{"compound": "Ag2SnSeS2", "space_group": "Cmc21", "system": "N substitutional on S", "method": "HSE06", "(0/+1) CTL above the VBM [eV]": 0.32, "(0/+1) CTL below the CBM [eV]": 0.73, "(-1/0) CTL above the VBM [eV]": 0.63, "(-1/0) CTL below the CBM [eV]": 0.42}
{"compound": "AgZnPS4", "space_group": "Pna21", "system": "H interstitial defect", "method": "DD-RSH-CAM", "remark": "further charges may be stable", "(-1/+1) CTL above the VBM [eV]": 2.35, "(-1/+1) CTL below the CBM [eV]": 1.58}
{"compound": "ordered ZnSe0.5S0.5", "space_group": "P-4m2", "system": "F substitutional on S", "method": "r²SCAN with HSE06 band edges", "(-1/+1) CTL above the VBM [eV]": 2.09, "(-1/+1) CTL below the CBM [eV]": 0.67}
{"compound": "diamond-cubic Ge", "space_group": "Fd-3m", "system": "Ge vacancy", "method": "HSE06", "remark": "at or just beyond a band edge in HSE06", "(0/+1) CTL above the VBM [eV]": -0.02, "(0/+1) CTL below the CBM [eV]": 0.77}
{"compound": "Ca4Si2O7F2", "space_group": "P21/c", "system": "N on O's site, site 4e at 0.44 0.23 0.62", "method": "DD-RSH-CAM", "(-1/0) CTL above the VBM [eV]": 4.36, "(-1/0) CTL below the CBM [eV]": 4.55}
{"compound": "ordered CdSe0.25S0.75", "space_group": "Pmn21", "system": "N substitutional on S, at (0, 0.83, 0.11), Wyckoff 2a", "method": "r²SCAN+rVV10 with HSE06 band edges", "(-1/0) CTL above the VBM [eV]": 0.61, "(-1/0) CTL below the CBM [eV]": 1.43}
{"compound": "corundum-type Mg4Ta2O9", "system": "Al substitutional on Mg, 4d position, fractional coordinates 1/3, 2/3, 0.31", "method": "HSE06", "remark": "further charges may be stable", "(0/+1) CTL above the VBM [eV]": 5.35, "(0/+1) CTL below the CBM [eV]": 0.69, "(-1/0) CTL above the VBM [eV]": 5.58, "(-1/0) CTL below the CBM [eV]": 0.46}
{"compound": "Pb2SmAl3O8", "space_group": "Pn-3m", "system": "Tl substitutional on Pb", "method": "DD-RSH-CAM", "remark": "The perfect crystal gains by a distortion that a defect or a carrier set off in another calculation, so it is probably unstable at 0 K, and these numbers are for the undistorted form; 4f levels left out", "(0/+1) CTL above the VBM [eV]": 1.87, "(0/+1) CTL below the CBM [eV]": 3.39, "(-1/0) CTL above the VBM [eV]": 1.87, "(-1/0) CTL below the CBM [eV]": 3.38}
{"compound": "beta-silicon nitride", "space_group": "P63/m", "system": "S substitutional on N, crystallographic site 2c: x/a = 1/3, y/b = 2/3, z/c = 0.25", "method": "DD-RSH-CAM", "(-1/+1) CTL above the VBM [eV]": 4.70, "(-1/+1) CTL below the CBM [eV]": 2.22}
{"compound": "diamond (carbon)", "system": "complex of a substitutional Ge impurity and a substitutional P impurity", "method": "HSE06", "(0/+1) CTL above the VBM [eV]": 4.49, "(0/+1) CTL below the CBM [eV]": 0.81}
{"compound": "In2O(PO4)", "space_group": "P-1", "system": "O vacancy, site 2i at 0.26 0.99 0.04", "method": "r²SCAN with HSE06 band edges", "remark": "further charges may be stable", "(0/+2) CTL above the VBM [eV]": 1.87, "(0/+2) CTL below the CBM [eV]": 1.47}
{"compound": "TeSe2", "space_group": "R-3m", "system": "interstitial Se", "method": "r²SCAN+rVV10 with HSE06 band edges", "(+1/+2) CTL above the VBM [eV]": 0.40, "(+1/+2) CTL below the CBM [eV]": 0.00, "(0/+1) CTL above the VBM [eV]": 0.41, "(0/+1) CTL below the CBM [eV]": 0.00}
{"compound": "Ag2InAlSe4", "space_group": "I-4", "system": "interstitial H", "method": "HSE06", "(-1/+1) CTL above the VBM [eV]": 1.42, "(-1/+1) CTL below the CBM [eV]": 0.18}
{"compound": "SrSi7N10", "space_group": "Pc", "system": "interstitial H", "method": "HSE06", "(-1/+1) CTL above the VBM [eV]": 3.12, "(-1/+1) CTL below the CBM [eV]": 2.20}
{"compound": "aluminum arsenide", "system": "Al antisite on the As site", "method": "HSE06", "(-2/-1) CTL above the VBM [eV]": 1.80, "(-2/-1) CTL below the CBM [eV]": 0.30}
{"compound": "BiZn2VO6", "space_group": "P-1", "system": "Cr substitutional on Zn, lattice site 2i, frac. coords [0.28, 0.39, 0.67]", "method": "r²SCAN with HSE06 band edges", "(0/+1) CTL above the VBM [eV]": 2.74, "(0/+1) CTL below the CBM [eV]": 1.31, "(-1/0) CTL above the VBM [eV]": 3.39, "(-1/0) CTL below the CBM [eV]": 0.65}